PdOsSb [F-43m]; PET-OMat-S (machine-learned potential); volume 19.1 Å3/atom
WLuO4 [Cmmm]; r2SCAN; volume 12.5 Å3/atom
Ca2Cu2PAs [P-6m2]; mBEEF; volume 19.5 Å3/atom
AlGaIn2Sb4 [I-4]; PET-OMat-S+D3(BJ) (machine-learned potential); volume 31.8 Å3/atom